Computed values

| compound | system | method | remark | mean Pt-N bond length between added atoms and the substrate [Å] | mean Pt-Ti bond length between added atoms and the substrate [Å] | mean Si-N bond length between added atoms and the substrate [Å] | mean Si-Ti bond length between added atoms and the substrate [Å] |
|---|---|---|---|---|---|---|---|
| MnP-type PtSi(010) capped with a thin melt-quenched TiN layer | layer atom density 43 per nm², sample mean (N = 2), simulation cell area 134 Å² | r2SCAN | a learned potential made the layer | 2.26 | 3.02 | 1.77 | 2.76 |